First-principles data

We ran r2SCAN on r2SCAN+rVV10 geometries on a C atom (bonded to 3 H and C) of intact adsorbed BuSH on clean TiN(100) (surface concentration Γ = 0.86 nm⁻²) and found that its Bader charge of C (ground state) is 0.02 e.